First-principles data

We ran DFT-r2SCAN on Hg2 Pb1 S4 Sn1 (space group Pmmm) and found that its DOS near E_F (about ±0.2 eV) is 0.200 states/eV per atom.

We ran DFT (LDA) on Al5 Co2 Ni1 Pt1 Ru1 (space group Amm2) and found that its DOS near E_F (about ±0.2 eV) is 0.450 states/eV per atom.

When C1 Fe2 Ru1 Zn1 (space group P4/mmm) (+3.6% axial strain in the [001] direction) is calculated with DFT-PBEsol, the DOS near E_F (about ±0.2 eV) is 0.698 states/eV per atom, the degree of spin polarisation around E_F is -45.67 %, the largest on-site spin moment is 1.880 μ_B, the spin-orbit-induced magnetic anisotropy energy (positive for an easy axis) is 0.281 meV per atom, the magnetocrystalline anisotropy energy density (positive for an easy axis) is 3.912 MJ/m³ and the orbital magnetic moment of the most magnetic element is 0.060 μ_B.

When Ag1 Pd1 Sn4 (space group P4/mmm) is calculated with SCAN+rVV10, the DOS near E_F (about ±0.2 eV) is 0.360 states/eV per atom.

When Ge1 N1 Ti2 (space group P6_3/mmc) ([0001], [1-100] shear strain component = +6.75%) is calculated with WC, the DOS near E_F (about ±0.2 eV) is 0.546 states/eV per atom.

We ran WC on Sc4Sb3Se (space group Cmmm) (+1% biaxial strain in the (001) plane) and found that its DOS near E_F (about ±0.2 eV) is 0.338 states/eV per atom.

When half-Heusler NiMnSb (space group F-43m) ((001) biaxial strain, ε = +0.75%) is calculated with DFT-PBEsol, the DOS near E_F (about ±0.2 eV) is 0.246 states/eV per atom, the mean Fermi velocity ⟨v_F⟩ is 8.135 10⁵ m/s, the degree of spin polarisation around E_F is 94.91 %, the largest on-site spin moment is 3.623 μ_B, the elastic strain energy is 1.040 meV per atom and the ⟨σ_∥⟩ (tension positive) is 1.392 GPa. Experimentally, unstrained NiMnSb (half-Heusler, F-43m) has an ordered moment of 3.85 μB (for Mn, spin moment only, XMCD sum rules).

We ran BEEF-vdW on Cl3 W1 (space group Pm-3m) (remark: doubtful: a missing or small moment may come from starting with too little spin, or none) and found that its DOS near E_F (about ±0.2 eV) is 1.123 states/eV per atom and its mean Fermi velocity ⟨v_F⟩ is 3.851 10⁵ m/s.

We ran SCAN on TiSnPtTe6 (space group Cm) (-3.6% biaxial strain in the (010) plane) and found that its DOS near E_F (about ±0.2 eV) is 0.201 states/eV per atom.

When Cu5Ge (space group C2/m) (-3.6% biaxial strain in the (100) plane) is calculated with DFT-PBEsol, the DOS near E_F (about ±0.2 eV) is 0.301 states/eV per atom, the elastic strain energy is 24.47 meV per atom and the ⟨σ_∥⟩ (tension positive) is -9.042 GPa.

When Ga2 Li3 Ni3 (space group Pmmm) is calculated with DFT-r2SCAN, the DOS near E_F (about ±0.2 eV) is 0.393 states/eV per atom.

When Au1 Cu8 (space group I4/mmm) is calculated with DFT (LDA), the DOS near E_F (about ±0.2 eV) is 0.292 states/eV per atom.